Task: estimate the r2SCAN+SOC result for electrons in Zr2Pt2InSb (I-42d) (remark: The undoped crystal's own electrons and holes change the coefficient by 10 μV/K or more up to 10¹⁸ per cm³ at 900 K, and the second set's often at heavier doping and lower temperature too. Those values hang on the gap, and on giving electrons and holes the same relaxation time. HSE06 gives these bands a gap of 1.16 eV).
Answer: thermoelectric power (TEP) at 300 K with doping of 1e+18 per cubic centimetre -610 μV K⁻¹, thermoelectric power (TEP) at 300 K with doping of 1e+19 per cubic centimetre -412 μV K⁻¹, thermoelectric power (TEP) at 300 K with doping of 1e+20 per cubic centimetre -216 μV K⁻¹ and thermoelectric power (TEP) at 300 K with doping of 1e+21 per cubic centimetre -55 μV K⁻¹

Q: What does r2SCAN+SOC give for holes in Ba6Te5Se (C2/m)?
A: The thermoelectric power (TEP) at 300 K with doping of 1e+18 per cubic centimetre is 494 μV K⁻¹, the thermoelectric power (TEP) at 300 K with doping of 1e+19 per cubic centimetre is 299 μV K⁻¹, the thermoelectric power (TEP) at 300 K with doping of 1e+20 per cubic centimetre is 126 μV K⁻¹ and the thermoelectric power (TEP) at 300 K with doping of 1e+21 per cubic centimetre is 46 μV K⁻¹.

Task: estimate the HSE06+SOC result for electrons in BiInSe2 (C2/m).
Answer: thermoelectric power (TEP) at 300 K with doping of 1e+18 per cubic centimetre 21 μV K⁻¹, thermoelectric power (TEP) at 300 K with doping of 1e+19 per cubic centimetre 20 μV K⁻¹, thermoelectric power (TEP) at 300 K with doping of 1e+20 per cubic centimetre -3 μV K⁻¹ and thermoelectric power (TEP) at 300 K with doping of 1e+21 per cubic centimetre -14 μV K⁻¹

Q: What does HSE06+SOC give for positive charge carriers (holes) in La₄N₂S₃ (#58)?
A: The thermoelectric power (TEP) at 300 K with doping of 1e+18 per cubic centimetre is 567 μV K⁻¹, the thermoelectric power (TEP) at 300 K with doping of 1e+19 per cubic centimetre is 368 μV K⁻¹, the thermoelectric power (TEP) at 300 K with doping of 1e+20 per cubic centimetre is 173 μV K⁻¹ and the thermoelectric power (TEP) at 300 K with doping of 1e+21 per cubic centimetre is 37 μV K⁻¹.

Task: estimate the HSE06+SOC result for electrons in the conduction band of MoTe₂ (#187).
Answer: thermoelectric power (TEP) at 300 K with doping of 1e+18 per cubic centimetre -590 μV K⁻¹, thermoelectric power (TEP) at 300 K with doping of 1e+19 per cubic centimetre -393 μV K⁻¹, thermoelectric power (TEP) at 300 K with doping of 1e+20 per cubic centimetre -206 μV K⁻¹ and thermoelectric power (TEP) at 300 K with doping of 1e+21 per cubic centimetre -68 μV K⁻¹

Task: estimate the r2SCAN+SOC result for electrons in the conduction band of AuLa₂P₂O (#12) (remark: The undoped crystal's own electrons and holes change the coefficient by 10 μV/K or more up to 10¹⁹ per cm³ at 300 K, up to 10²⁰ at 600 K and up to 10²⁰ at 900 K, and the second set's often at heavier doping and lower temperature too. Those values hang on the gap, and on giving electrons and holes the same relaxation time. r2SCAN usually makes a gap too narrow. HSE06 gives these bands a gap of 0.18 eV).
Answer: thermoelectric power (TEP) at 300 K with doping of 1e+18 per cubic centimetre -60 μV K⁻¹, thermoelectric power (TEP) at 300 K with doping of 1e+19 per cubic centimetre -107 μV K⁻¹, thermoelectric power (TEP) at 300 K with doping of 1e+20 per cubic centimetre -130 μV K⁻¹ and thermoelectric power (TEP) at 300 K with doping of 1e+21 per cubic centimetre -35 μV K⁻¹

Task: estimate the r2SCAN+SOC result for positive charge carriers (holes) in Sc₂Ba₃O₆ (#139).
Answer: thermoelectric power (TEP) at 300 K with doping of 1e+18 per cubic centimetre 586 μV K⁻¹, thermoelectric power (TEP) at 300 K with doping of 1e+19 per cubic centimetre 388 μV K⁻¹, thermoelectric power (TEP) at 300 K with doping of 1e+20 per cubic centimetre 198 μV K⁻¹ and thermoelectric power (TEP) at 300 K with doping of 1e+21 per cubic centimetre 78 μV K⁻¹

Q: What does r2SCAN+SOC give for electrons in Si(PO4)(OH) (C2/c)?
A: The thermoelectric power (TEP) at 300 K with doping of 1e+18 per cubic centimetre is -399 μV K⁻¹, the thermoelectric power (TEP) at 300 K with doping of 1e+19 per cubic centimetre is -209 μV K⁻¹ and the thermoelectric power (TEP) at 300 K with doping of 1e+20 per cubic centimetre is -66 μV K⁻¹.

Q: What does HSE06+SOC give for electrons in the conduction band of Ga₄SiO₈ (#12)?
A: The thermoelectric power (TEP) at 300 K with doping of 1e+18 per cubic centimetre is -350 μV K⁻¹, the thermoelectric power (TEP) at 300 K with doping of 1e+19 per cubic centimetre is -165 μV K⁻¹ and the thermoelectric power (TEP) at 300 K with doping of 1e+20 per cubic centimetre is -46 μV K⁻¹.

Task: estimate the HSE06+SOC result for electrons in the conduction band of SnGaF₅ (#15).
Answer: thermoelectric power (TEP) at 300 K with doping of 1e+18 per cubic centimetre -512 μV K⁻¹, thermoelectric power (TEP) at 300 K with doping of 1e+19 per cubic centimetre -316 μV K⁻¹, thermoelectric power (TEP) at 300 K with doping of 1e+20 per cubic centimetre -138 μV K⁻¹ and thermoelectric power (TEP) at 300 K with doping of 1e+21 per cubic centimetre -52 μV K⁻¹

Task: estimate the HSE06+SOC result for positive charge carriers (holes) in ZnAg₂SiO₄ (#82).
Answer: thermoelectric power (TEP) at 300 K with doping of 1e+18 per cubic centimetre 765 μV K⁻¹, thermoelectric power (TEP) at 300 K with doping of 1e+19 per cubic centimetre 567 μV K⁻¹, thermoelectric power (TEP) at 300 K with doping of 1e+20 per cubic centimetre 370 μV K⁻¹ and thermoelectric power (TEP) at 300 K with doping of 1e+21 per cubic centimetre 183 μV K⁻¹

Q: What does r2SCAN+SOC give for positive charge carriers (holes) in BaPtS₂O₈ (#12) (remark: The holes are so heavy that they may hop rather than move in bands, which the calculation assumes)?
A: The thermoelectric power (TEP) at 300 K with doping of 1e+18 per cubic centimetre is 743 μV K⁻¹, the thermoelectric power (TEP) at 300 K with doping of 1e+19 per cubic centimetre is 544 μV K⁻¹, the thermoelectric power (TEP) at 300 K with doping of 1e+20 per cubic centimetre is 346 μV K⁻¹ and the thermoelectric power (TEP) at 300 K with doping of 1e+21 per cubic centimetre is 146 μV K⁻¹.

Task: estimate the HSE06+SOC result for positive charge carriers (holes) in CdC₂O₄·3H₂O (#2) (remark: The holes are so heavy that they may hop rather than move in bands, which the calculation assumes).
Answer: thermoelectric power (TEP) at 300 K with doping of 1e+18 per cubic centimetre 761 μV K⁻¹, thermoelectric power (TEP) at 300 K with doping of 1e+19 per cubic centimetre 563 μV K⁻¹, thermoelectric power (TEP) at 300 K with doping of 1e+20 per cubic centimetre 364 μV K⁻¹ and thermoelectric power (TEP) at 300 K with doping of 1e+21 per cubic centimetre 164 μV K⁻¹

Q: What does r2SCAN+SOC give for electrons in the conduction band of kesterite-type SnMgCu₂Se₄ (remark: The undoped crystal's own electrons and holes change the coefficient by 10 μV/K or more up to 10¹⁸ per cm³ at 600 K and up to 10¹⁹ at 900 K, and the second set's often at heavier doping and lower temperature too. Those values hang on the gap, and on giving electrons and holes the same relaxation time. r2SCAN usually makes a gap too narrow. HSE06 gives these bands a gap of 0.93 eV)?
A: The thermoelectric power (TEP) at 300 K with doping of 1e+18 per cubic centimetre is -174 μV K⁻¹, the thermoelectric power (TEP) at 300 K with doping of 1e+19 per cubic centimetre is -67 μV K⁻¹ and the thermoelectric power (TEP) at 300 K with doping of 1e+20 per cubic centimetre is -62 μV K⁻¹.

Task: estimate the HSE06+SOC result for positive charge carriers (holes) in Ag₅LaBa₂S₆ (#12).
Answer: thermoelectric power (TEP) at 300 K with doping of 1e+18 per cubic centimetre 508 μV K⁻¹, thermoelectric power (TEP) at 300 K with doping of 1e+19 per cubic centimetre 314 μV K⁻¹, thermoelectric power (TEP) at 300 K with doping of 1e+20 per cubic centimetre 142 μV K⁻¹ and thermoelectric power (TEP) at 300 K with doping of 1e+21 per cubic centimetre 49 μV K⁻¹

Q: What does r2SCAN+SOC give for positive charge carriers (holes) in InYF₆ (#225)?
A: The thermoelectric power (TEP) at 300 K with doping of 1e+18 per cubic centimetre is 831 μV K⁻¹, the thermoelectric power (TEP) at 300 K with doping of 1e+19 per cubic centimetre is 633 μV K⁻¹, the thermoelectric power (TEP) at 300 K with doping of 1e+20 per cubic centimetre is 435 μV K⁻¹ and the thermoelectric power (TEP) at 300 K with doping of 1e+21 per cubic centimetre is 238 μV K⁻¹.

Task: estimate the r2SCAN+SOC result for positive charge carriers (holes) in K₄GeO₄ (#2) (remark: The holes are so heavy that they may hop rather than move in bands, which the calculation assumes).
Answer: thermoelectric power (TEP) at 300 K with doping of 1e+18 per cubic centimetre 726 μV K⁻¹, thermoelectric power (TEP) at 300 K with doping of 1e+19 per cubic centimetre 528 μV K⁻¹, thermoelectric power (TEP) at 300 K with doping of 1e+20 per cubic centimetre 331 μV K⁻¹ and thermoelectric power (TEP) at 300 K with doping of 1e+21 per cubic centimetre 148 μV K⁻¹

Q: What does HSE06+SOC give for electrons in the conduction band of Ge₈Se₇S (#2)?
A: The thermoelectric power (TEP) at 300 K with doping of 1e+18 per cubic centimetre is -526 μV K⁻¹, the thermoelectric power (TEP) at 300 K with doping of 1e+19 per cubic centimetre is -335 μV K⁻¹, the thermoelectric power (TEP) at 300 K with doping of 1e+20 per cubic centimetre is -172 μV K⁻¹ and the thermoelectric power (TEP) at 300 K with doping of 1e+21 per cubic centimetre is -27 μV K⁻¹.

Q: What does HSE06+SOC give for electrons in the conduction band of Cu₂BaGeSeS₃ (#1)?
A: The thermoelectric power (TEP) at 300 K with doping of 1e+18 per cubic centimetre is -385 μV K⁻¹, the thermoelectric power (TEP) at 300 K with doping of 1e+19 per cubic centimetre is -196 μV K⁻¹ and the thermoelectric power (TEP) at 300 K with doping of 1e+20 per cubic centimetre is -60 μV K⁻¹.

Q: What does r2SCAN+SOC give for electrons in MgAlO(PO4) (P21/c)?
A: The thermoelectric power (TEP) at 300 K with doping of 1e+18 per cubic centimetre is -403 μV K⁻¹, the thermoelectric power (TEP) at 300 K with doping of 1e+19 per cubic centimetre is -212 μV K⁻¹ and the thermoelectric power (TEP) at 300 K with doping of 1e+20 per cubic centimetre is -67 μV K⁻¹.

Q: What does HSE06+SOC give for positive charge carriers (holes) in TlAsF₆ (#148)?
A: The thermoelectric power (TEP) at 300 K with doping of 1e+18 per cubic centimetre is 781 μV K⁻¹, the thermoelectric power (TEP) at 300 K with doping of 1e+19 per cubic centimetre is 582 μV K⁻¹, the thermoelectric power (TEP) at 300 K with doping of 1e+20 per cubic centimetre is 384 μV K⁻¹ and the thermoelectric power (TEP) at 300 K with doping of 1e+21 per cubic centimetre is 187 μV K⁻¹.

Task: estimate the r2SCAN+SOC result for electrons in TbAgPb (P63mc) (remark: The undoped crystal's own electrons and holes change the coefficient by 10 μV/K or more up to 10²¹ per cm³ at 300 K, up to 10²¹ at 600 K and up to 10²¹ at 900 K, and the second set's often at heavier doping and lower temperature too. Those values hang on the overlap, and on giving electrons and holes the same relaxation time. r2SCAN can close a real gap. In the DFT code and without spin-orbit coupling, HSE06 gives these bands no gap).
Answer: thermoelectric power (TEP) at 300 K with doping of 1e+18 per cubic centimetre -16 μV K⁻¹, thermoelectric power (TEP) at 300 K with doping of 1e+19 per cubic centimetre -16 μV K⁻¹, thermoelectric power (TEP) at 300 K with doping of 1e+20 per cubic centimetre -16 μV K⁻¹ and thermoelectric power (TEP) at 300 K with doping of 1e+21 per cubic centimetre -16 μV K⁻¹

Task: estimate the HSE06+SOC result for electrons in the conduction band of TiBa₃O₅ (#140).
Answer: thermoelectric power (TEP) at 300 K with doping of 1e+18 per cubic centimetre -588 μV K⁻¹, thermoelectric power (TEP) at 300 K with doping of 1e+19 per cubic centimetre -393 μV K⁻¹, thermoelectric power (TEP) at 300 K with doping of 1e+20 per cubic centimetre -220 μV K⁻¹ and thermoelectric power (TEP) at 300 K with doping of 1e+21 per cubic centimetre -79 μV K⁻¹

Q: What does r2SCAN+SOC give for electrons in the conduction band of CoHfP (#62) (remark: The undoped crystal's own electrons and holes change the coefficient by 10 μV/K or more up to 10²⁰ per cm³ at 300 K, up to 10²¹ at 600 K and up to 10²¹ at 900 K, and the second set's often at heavier doping and lower temperature too. Those values hang on the overlap, and on giving electrons and holes the same relaxation time. r2SCAN can close a real gap. HSE06 gives these bands no gap)?
A: The thermoelectric power (TEP) at 300 K with doping of 1e+18 per cubic centimetre is -27 μV K⁻¹, the thermoelectric power (TEP) at 300 K with doping of 1e+19 per cubic centimetre is -29 μV K⁻¹, the thermoelectric power (TEP) at 300 K with doping of 1e+20 per cubic centimetre is -38 μV K⁻¹ and the thermoelectric power (TEP) at 300 K with doping of 1e+21 per cubic centimetre is -31 μV K⁻¹.